- NbAl3 (space group I4/mmm), D022 structure, under a constant hydrostatic pressure of 8 GPa, in tension along [100], other stresses relaxed, stress and strain counted from the hydrostatic state: GGA-PBEsol true tensile stress (at 1% tensile strain) 2.41 GPa, true tensile stress (at 2.5% tensile strain) 5.96 GPa, true tensile stress (at 5% tensile strain) 11.6 GPa, true tensile stress (at 7.5% tensile strain) 16.8 GPa, true tensile stress (at 10% tensile strain) 21.3 GPa, true tensile stress (at 12.5% tensile strain) 24.6 GPa
- a 3-atom W cluster on bare rutile TiO2(110), lowest form found, unreacted with the surface: r2SCAN+rVV10 (remark: this method missed its lab check; rests on an intact structure that is metastable against reacting with the surface; depends on the slab's thickness) binding energy per atom against isolated adatoms (positive if bound) 1.16 eV, energy to detach one atom as an isolated adatom 1.79 eV, energy per atom relative to the bulk metal 3.27 eV, binding energy per atom against free atoms (positive if bound) 5.08 eV
- HI adsorbed at 6.7 I nm⁻² precoverage on the Ni-terminated δ-Ni₂Si(100) surface (axes b<a<c), slab cell with a surface area of 1.05 nm²: rev-vdW-DF2 (remark: this method missed its lab check on clean surfaces) adsorption energy (negative if bound) -0.58 eV, change in adsorption energy from the clean surface (positive if weaker) 0.18 eV
- monoclinic HfO₂, complex formed by In substituting for Hf and an interstitial Cu atom, net charge +2 e: r2SCAN meta-GGA Bader charge of O (one atom 3.1 Å from the defect's centre) -1.33 e, Bader charge of Hf (one atom 3.1 Å from the defect's centre) 2.66 e, Bader charge of O (one atom 3.3 Å from the defect's centre) -1.34 e, Bader charge of Hf (one atom 3.4 Å from the defect's centre) 2.66 e, Bader charge of O (one atom 3.6 Å from the defect's centre) -1.36 e, Bader charge of Hf (one atom 3.9 Å from the defect's centre) 2.61 e
- HfC (space group Fm-3m), Ag on C's site, rich limits set by the pure elements or spontaneous vacancies, ignoring other compounds: optB86b-vdW on r2SCAN geometries (remark: not checked against measurements) solution energy (Hf-rich, Ag from bulk Ag) 3.67 eV, solution energy (C-rich, Ag from bulk Ag) 5.09 eV
- interstitial Bi atom in porous organosilicate glass (SiCOH) with two methyls per three Si atoms, net charge +1, Fermi energy at midgap, cell average over ground-state sites: PBEsol on r2SCAN geometries (remark: not checked against measurements; the glass is a bond-switching model) solution energy (against bulk Bi) 3.03 eV, solution energy (against a free Bi atom) 0.13 eV
- AlI₃* + NiCl₂* -> AlClI₃* + NiCl* on Al-terminated Ni₂Al₃ (101̄1): harmonic transition-state theory on optB88-vdW//rev-vdW-DF2 (remark: the same calculation in rev-vdW-DF2 missed its lab check on barriers; an adsorbate has partly split; further bonds break past the saddle) log10 of the backward rate constant in s⁻¹ (300 °C, per site at unit coverages) 5.5
- bare monoclinic ZrO2(-111), ordered monolayer of the sulfonic acid C10H5F17O3S (R-SO3H → RSO3* + H*, R = 1H,1H,2H,2H-perfluorodecyl, H* on a surface anion), 2.25 molecules per nm², 1 per cell: r2SCAN+rVV10 on rev-vdW-DF2 geometries (remark: this kind of calculation missed its lab check; such changes were mostly too negative) change in work function on coating (the step in the vacuum level, with no band bending) -0.05 eV
- amorphous InGaZnO4, Ga atom (bonded to 4 O; 3.89 Å from the defect) at an O vacancy with one H 4.1 Å away (charge -1; as H on metal; the missing O was bonded to 2 Ga and 1 Zn; the metals nearest to the vacant site are In at 2.0 Å, In at 2.1 Å, In at 2.4 Å, Ga at 2.8 Å and Ga at 3.5 Å): r2SCAN meta-GGA (remark: not checked against measurements; a learned potential made the glass; it may ionize in a larger cell; metals trap two of the electrons, and in HSE06 such forms are almost never as stable as charge +1; without the cell's charged background, about 0.2 eV higher per unit of positive charge; with the core hole its sign may differ) initial-state Ga 1s binding-energy shift (relative to its element's mean in the defect-free film) 0.19 eV, initial-state Ga 1s binding-energy shift (relative to the same atom without the defect) -0.29 eV
- wurtzite AlN with Sr on 8.33% of the cation sites and Sn on 8.33% of the cation sites, stress-free, one quasi-random Al40Sr4Sn4N48 cell, uniform polarization reversal through the layered hexagonal structure: r2SCAN+rVV10 (remark: not checked against measurements) switching barrier 308.6 meV per formula unit, energy of the reversed state relative to the start, with the dopants left in place 12.1 meV per formula unit, spontaneous polarization (half the charge switched along c) 126.6 μC/cm²
- bixbyite In₂O₃ (space group Ia3̄, No. 206), complex formed by N substituting for O and Zn substituting for In, charge +3, spin 1/2, on the In site with 6 O at a mean 2.19 Å, about C1 symmetry, nucleus: In with 6 O at 2.10 to 2.24 Å, 3.03 Å from the atom with the most spin: DD-PBE0 on HSE06 geometries quadrupole coupling eQVzz/h of ¹¹⁵In 162 MHz, net spin on the atom (in its Voronoi cell) 0.008 electrons
- AsH₃ adsorption complex on clean Pd(111), coverage 0.95 per nm², reacted: split into As (on Pd) and 3 × H (on Pd), 3 As-H bonds opened: r2SCAN+rVV10 (remark: this method missed its lab check; other products may be lower) reactive adsorption energy from the gas (negative if exothermic) -4.42 eV
- Ru(acac)2(CO)₂/purge/HCOOH/purge cycle for thermal ALD of Ru on Ru(101̄1), doses: 10 Pa for 2 s then 100 Pa for 10 s, with 5 s purges, acac: acetylacetonate: a mean-field microkinetic model on rev-vdW-DF2 (worse than guessing on published processes) (remark: this model missed its lab check; the precursor already loosens a ligand as it lands; the model has no sink for the precursor's carbon, so any that stays limits growth; self-limited growth, with solid C favoured) net Ru growth per cycle (300 °C) 2.2 atoms/nm²
- hydroxylated wurtzite ZnO(0001), with 5.6 bridging OH per nm², reaction O-H* + SnCl4 → O-SnCl3* + HCl (first ligand exchange), A_cell = 1.08 nm²: r2SCAN+rVV10 (remark: other bonds change too; the polar slab has an unscreened field) zero-point correction to the activation barrier (from an intermediate) -0.13 eV, zero-point correction to the transition-state energy (relative to the separated reactants) -0.07 eV, zero-point correction to the adsorption energy before reaction 0.05 eV, zero-point correction to the reaction energy (from the separated reactants to the separated products) -0.10 eV
- zinc-blende BP (space group F-43m), Mo on B's site, neutral, 1 unpaired electron, 1e20 defects/cm³: r2SCAN + T-matrix and Boltzmann transport (remark: this method missed its lab check; leaves out scattering by the defect's spin or reorientation; rough, as its electronic state depends on the k-points) lattice thermal conductivity at 300 K (with only the defect's mass change) 149 W/(m K), lattice thermal conductivity at 300 K (with only the defect's force-constant change) 191 W/(m K)
- low quartz (SiO₂), complex formed by S substituting for O and S substituting for O, defect charge +1, electron spin 1/2, point symmetry ~C2: DD-PBE0 on HSE06 geometries net spin on all the O atoms 0.08 electrons, net spin on all the S atoms 0.90 electrons, net spin on all the Si atoms 0.02 electrons
- Si dangling bond (backed by three N) with P in place of the Si near the interface of SiO2 on Si3N4 (model 2), 2.3 Å from interface 1 on the amorphous Si₃N₄ side: HSE06 hybrid DFT (remark: one site in one model) net spin moment (charge state 0) 0.00 μB, length of the P atom's shortest bond, to N (charge state 0) 1.680 Å, intrinsic atomic orbital (IAO) charge of the P atom (charge state 0) 1.01 e
- InAl3P4 (space group P-43m), C on In's site, an ordered alloy: r2SCAN with HSE06 band edges (remark: a charge may not be stable; such peaks were too low in GaN; this method missed its lab check on levels) emission peak if radiative (hole capture at charge 0) 0.90 eV
- one additional Ar atom incorporated in an amorphous TaN matrix, in one cell, at the highest saddle of the easiest endless path, with nearby atoms Ta 2.41, Ta 2.43, N 2.45, Ta 2.47, N 2.48, N 2.56, Ta 2.57, N 2.60 Å away, without zero-point energy: RPBE on rescaled r2SCAN geometries (remark: not checked against measurements; a saddle's energy may be too low, if the glass itself settled; for H in metallic glasses such barriers are mostly above the measured ones; a learned potential made the glass) activation energy of permeation (per atom, from Ar gas) 8.86 eV, activation energy of diffusion 5.04 eV
- a single Co adatom on Ir(111) under 3% of biaxial compression: GGA-PBEsol (remark: not checked against measurements) hopping diffusion barrier in the easiest direction 0.196 eV
- corundum (Al₂O₃), complex formed by Hf substituting for Al and La substituting for Al, charge +1, atom: O with 2 Al at 1.86 to 1.87 Å, 1 Hf at 2.07 Å and 1 La at 2.55 Å, 2.1 Å from the defect: r2SCAN ΔSCF (remark: such values missed their lab check) core-level O 1s binding-energy shift (relative to the perfect crystal) 0.00 eV, initial-state part of the O 1s shift (relative to the perfect crystal) 0.37 eV, final-state (screening) part of the O 1s shift (relative to the perfect crystal) -0.37 eV
- PtSi (space group Pnma, No. 62), O at a vacancy of Pt near Pt on Si's site: GGA-PBEsol (remark: the crystal distorts easily, so it may depend on the cell; may depend on the cell's size) distance from the O defect atom to the nearest Pt site of the perfect lattice 1.27 Å
- MoSi₂ (space group I4/mmm, No. 139), Sb substituting for Si: r2SCAN meta-GGA Bader charge of Sb -0.04 e, magnetic moment of Sb 0 μB, relaxation volume 9.5 Å³, shortest Sb-Mo distance 2.65 Å, shortest Sb-Si distance 2.70 Å
- H₃O⁺-mediated Si–O bond hydrolysis in Si(OSiH₃)F₂–OSiH₃ (SiO₂ cluster model) in aqueous solution, 2 additional explicit water molecules, 1 M etchant, associative mechanism: PBE0-D3(BJ)/SMD//B3LYP-D4 (remark: this method missed its lab check; probably too high, as the hydronium must stay beside the bond) Gibbs energy of the third transition state relative to the separated reactants (Si-O breaks and H transfer, 25 °C) 88.2 kJ/mol, Gibbs energy of the product complex relative to the separated reactants (25 °C) 48.5 kJ/mol
- a free-standing (-111) film of 6 cation layers cut from monoclinic (P21/c) Hf0.5Zr0.5O2, Hf and Zr in alternate planes, bare, doped with 2 Lu for Hf and 1 O vacancy per 44 Å² cell, dopants in the second cation layer: PBEsol on r2SCAN+rVV10 geometries (remark: not checked against measurements; includes a move of the O vacancy to the surface) solution energy (taking up bixbyite Lu2O3 and giving off monoclinic HfO2) 0.166 eV per Lu, change on doping in the vacuum-level step (face near the dopants minus far face) -0.69 eV
- amorphous multicomponent oxide with In, Ga and Zn cations in a mole ratio of 1:2:1, O atom (of a hydroxyl; neighbours Ga at 1.95 Å (which has 5 O), Zn at 1.97 Å (4 O); H at 0.990 Å; 0.99 Å from the defect) at interstitial H (charge +1; as a hydroxyl; nearest metals Zn at 2.2 Å, Zn at 2.6 Å, Ga at 2.7 Å, Ga at 2.8 Å and In at 2.9 Å): r2SCAN meta-GGA (remark: not checked against measurements; a learned potential made the glass; without the cell's charged background, about 0.2 eV higher per unit of positive charge; with the core hole its sign may differ) initial-state O 1s binding-energy shift (relative to its element's mean in the defect-free film) 0.60 eV, initial-state O 1s binding-energy shift (relative to the same atom without the defect) 0.65 eV
- Zn atom dissolved interstitially in amorphous GeO₂, for q = 0, averaged over cells with only the lowest-energy site of each counted: r2SCAN meta-GGA (remark: this method missed its lab check; a learned potential made the glass) distance from Zn to its nearest atom 1.83 Å
- amorphous indium-gallium oxide (3:1 In:Ga), Ga atom (bonded to 4 O at 1.80 to 1.91 Å), undefected host, quenched structure no. 8: LAK on r2SCAN geometries (remark: such values missed their lab check; a learned potential made the glass) quadrupole coupling C_Q of ⁷¹Ga -25.0 MHz
- the aqueous conversion of [La(C2H5O7P2)(H2O)5] (distorted dodecahedral, singlet, ligand bound by 3 phosphoryl O, protonated at alcohol O and phosphoryl O) to [La(C2H5O7P2)(H2O)7] (tricapped trigonal prismatic, singlet, ligand bound by 2 phosphoryl O, protonated at alcohol O and phosphoryl O), balanced by liquid water; ligand, in any protonation state: 1-hydroxyethane-1,1-diphosphonate: ωB97M-V/SMD//B3LYP-D4 with no outer waters (remark: not checked against measurements) standard Gibbs energy change at 25 °C 16.5 kJ/mol
- dissociation of adsorbed HCOOH to adsorbed HCOO and H on Rh(111) with 1.3 preadsorbed acetylacetonate ligands per nm², 1.57 nm² cell, acac: acetylacetonate: optB88-vdW//rev-vdW-DF2 (remark: the same calculation in rev-vdW-DF2 missed its lab check on clean surfaces' barriers) activation barrier from the adsorbed reactant 0.43 eV, reverse activation barrier from the separately adsorbed products 1.07 eV
- amorphous indium-zinc oxide (5:1 In:Zn), O atom (neighbours In at 2.06 Å (which has 4 O), In at 2.13 Å (6 O), In at 2.13 Å (6 O), In at 2.46 Å (6 O)), undefected host, quenched structure no. 5: HSE06 ΔSCF on r2SCAN geometries (remark: not checked against measurements; a learned potential made the glass) core-level O 1s binding-energy shift (relative to its element's mean in the defect-free film) 0.06 eV
- 4H-SiC, complex formed by Cl substituting for C and Ti substituting for Si, 4H polytype, charge +2, spin 1/2, on the quasi-cubic site of C and the quasi-cubic site of Si, about Cs symmetry, nucleus: C with 4 Si at 1.86 to 1.89 Å, 4.02 Å from the atom with the most spin, mean of 2 alike: r2SCAN on HSE06 geometries net spin on the atom (in its Voronoi cell) 0.011 electrons